Calculated properties

r2SCAN+rVV10 gives MoCl5 on an amorphous Al2O3 film surface with [OH] = 7.2 nm⁻² (not dissociated, surface concentration 0.90E14 cm-2) (remark: one small patch, and a learned potential made the glass; the surface is metastable, as it has a lower form) a minimum Mo-O distance between adsorbate Mo and surface O of 2.09 angstrom, a length of the shortest O-H···Cl H-bond, measured from the surface H atom to the acceptor of 2.26 angstrom and a largest change in d(Mo–Cl) from the free to the adsorbed molecule of 0.139 angstrom.
LDA on r2SCAN+rVV10 geometries predicts that a free-standing (100) film of 8 cation layers cut from tetragonal (P42/nmc) Hf0.5Zr0.5O2 (indexed on a 3.6 × 3.6 × 5.2 Å cell, Hf and Zr in alternate planes, bare) (remark: not checked against measurements) has an energy of the parent bulk crystal relative to the bulk monoclinic (P21/c) phase of 84.5 meV per cation.
optB88-vdW//r2SCAN+rVV10 gives the reaction OctSH → SH* + C8H17* (OctSH = 1-octanethiol) on clean Cu(111) surface (1.48 nm² periodic slab model) (remark: r2SCAN+rVV10 missed its lab check on barriers) an E_TS − E_IS, with the adsorbed state as initial state (IS) of 1.10 eV and a saddle-point energy relative to the isolated reactants of -0.37 eV.
transition-state theory on optB88-vdW//r2SCAN+rVV10 gives the reaction [C4H7O2]* + HfCp(NMe2)3 → NMe2* + [C4H7O2]Hf(C5H5)(NMe2)2* (HfCp(NMe2)3 = (cyclopentadienyl)tris(dimethylamido)hafnium) at a full inhibitor layer of butanoic acid (bound by nPrCOOH → C4H7O2* + ½ H2; 6.3 per nm²) on bare Ru(0001) (1.57 nm² cell, gas at 10 Pa) (remark: not checked against measurements; a surface atom is drawn up, over an unknown barrier; from a constrained structure, not a true saddle; its electronic state is in doubt; the final products' energy is unknown; with estimated vibrations) a log10 of the net turnover frequency in s⁻¹ at 150 °C, neglecting competing reactions of -140.1, a log10 of the net turnover frequency in s⁻¹ at 250 °C, neglecting competing reactions of -114.7 and a log10 of the net turnover frequency in s⁻¹ at 350 °C, neglecting competing reactions of -97.4.
a collision-limit estimate on PBE0-D3(BJ) gives the gas-phase reaction Fe(vtms)(CO)4 → Fe(vtms)(CO)3 + CO (vtms: vinyltrimethylsilane) (remark: not checked against measurements; a ground state's spin is unsure) an upper bound on log10(k∞/s⁻¹) at 200 °C of 2.8, an upper bound on log10(k∞/s⁻¹) at 300 °C of 5.4 and an upper bound on log10(k∞/s⁻¹) at 400 °C of 7.2.
PBEsol ΔSCF on r2SCAN+rVV10 geometries predicts that a surface Ti atom (bonded to 5 O, and to Cl of the adsorbate; 0.7 Å below the adsorbate-free surface's top heavy atom; one of 2 alike) beside reacted MoOCl4 (split into Cl3MoO (on O and Ti) and Cl (on Ti)) on clean anatase-TiO2(101) slab (at a coverage of 0.86/nm²) (remark: its lab check passed, but had no case like this; other products may be lower; less sure for a transition metal in a compound) has a titanium 2p3/2 core-electron binding energy shift (ΔCEBE) from the same level in the substrate of -0.18 eV.
B3LYP-D4/C-PCM predicts that the first transition state in the aqueous cleavage of the Si-Si bond of Si(GeH3)(SiH3)(OH)-SiH3 (a cluster model of SiGe) by water (3 further explicit waters, in pure water, direct path with no adduct; at this point: Si-O forms, Si-Si breaks and H transfer) has a length of the Si–Si bond to the leaving group of 3.587 angstrom, an absolute value of the imaginary frequency of 46 cm⁻¹, an interatomic distance r(Si-O) for the developing bond of 1.693 angstrom and a forming bond–leaving group bond angle of 170 deg.
DD-r2SCAN predicts that the point defect Os_Zr in monoclinic zirconia (P21/c, No. 14) (net spin moment: 2 μB for charge +2, 3 μB for charge +1) (remark: a lower electronic state was found; the carrier changes its orbital on the way; the host also self-traps holes; such barriers missed their lab check, and real ones can be far lower) has a Marcus-theory energy barrier to hole capture, initial charge +1 of 0.00 eV.
harmonic transition-state theory on RPBE//rev-vdW-DF2 gives the reaction CHCCH* → CHCC* + H* on Mo/Si-terminated tetragonal MoSi2(110) (remark: a much lower path may exist) a log10(k_f/s⁻¹) at 200 °C of -2.2, a log10(k_f/s⁻¹) at 300 °C of 0.7, a log10(k_f/s⁻¹) at 400 °C of 2.8 and a log10(k_rev/s⁻¹) at 300 °C, per site at unit coverages of 6.7.
r2SCAN+rVV10 predicts that the reaction [C5H7O2]* + Hf(NMe2)4 → NMe2* + [C5H7O2]Hf(NMe2)3* (Hf(NMe2)4 = tetrakis(dimethylamido)hafnium) at a full inhibitor layer of acetylacetone (enol) (bound by Hacac → C5H7O2* + ½ H2; 2.7 per nm²) on clean Co(0001) surface (1.47 nm² periodic slab model) (remark: not checked against measurements; other bonds change too) has a reaction energy to the adsorbed products, relative to the separated reactants of 0.78 eV.
optB88-vdW//r2SCAN+rVV10 gives the reaction O-H* + MoF6 → O-MoF5* + HF (with that O pulled off the surface) on amorphous HfO2 with 6.7 OH per nm² (1.19 nm² cell) (remark: r2SCAN+rVV10 missed its lab check on barriers; a higher saddle may lie on the way; a lower path may exist; one patch of a glass that a learned potential made; other bonds change too) a saddle-point energy relative to the isolated reactants of -1.34 eV.
r2SCAN ΔSCF predicts that an O atom (neighbours In at 2.07 Å (which has 5 O), In at 2.18 Å (4 O), In at 2.25 Å (5 O), In at 2.44 Å (6 O); 3.7 Å from the defect) at interstitial H (charge -1; as H on metal; nearest metals In at 1.7 Å, Zn at 3.2 Å, Ga at 3.4 Å, Ga at 3.7 Å and Zn at 3.8 Å) in reduced-density amorphous InGaZnO4 (ρ = 4.75 g cm⁻³) (remark: not checked against measurements; a learned potential made the glass; usually not the lowest form at this charge; without the cell's charged background, about 0.2 eV higher per unit of positive charge) has an O 1s XPS binding energy shift vs. the mean over O atoms in the defect-free film of -0.52 eV.
B2GP-PLYP-D3(BJ)//ωB97X-D3(BJ) gives the gas-phase dissociative electron attachment e⁻ + RuCpCl → RuCp⁻ + Cl (remark: not checked against measurements; a ground state's spin is unsure) a 0 K thermochemical threshold energy of 4.62 eV.
HSE06 (relaxed in HSE06) gives oxygen interstitial defect in amorphous In-Ga-Zn oxide of metal composition In:Ga:Zn = 2:1:1 (at a site where it rests at charge 0 as a peroxide ion, with O bonded to In at 2.18 Å, Ga at 2.19 Å, In at 2.24 Å, and O bonded to In at 2.11 Å, Fermi level at the conduction band minimum, against ½O2) (remark: a learned potential made the glass; not checked against measurements, and a related check on crystals missed; one site in one model) an energy of formation for charge state 0 of 0.86 eV and an energy of formation for charge state -2 of -0.80 eV.
PBEsol ΔSCF on r2SCAN+rVV10 geometries predicts that a Zn atom (in C6H18HfN3OZn; bonded to O and N, and to 2 O of the surface) of the adsorbed product of the step Zn-O-H* + Hf(NMe2)4 → Zn-O-Hf(NMe2)3* + HNMe2 (earlier: ZnMe2 binds at O-H and loses Me as CH4, then H2O replaces the grafted group's Me with OH, releasing CH4) on (101)-oriented α-cristobalite SiO2 with a single-silanol surface concentration of 4.9 × 10¹⁴ cm⁻² (at a coverage of 0.61/nm²) (remark: not checked against measurements; the product may have lower forms) has a core-level Zn 2p3/2 binding-energy shift (relative to Zn bonded to 2 C in gaseous ZnMe2) of -1.32 eV.
scalar-relativistic r2SCAN gives the K–Mo pair (neutral atoms, isolated) (spin treatment: unrestricted, state: lowest found) an expectation value of the S² operator with the atoms 0.6 Å apart of 0.76, an expectation value of the S² operator with the atoms 0.7 Å apart of 0.76, an expectation value of the S² operator with the atoms 0.8 Å apart of 0.76, an expectation value of the S² operator with the atoms 0.9 Å apart of 0.75, an expectation value of the S² operator with the atoms 1 Å apart of 3.76 and an expectation value of the S² operator with the atoms 1.1 Å apart of 3.76.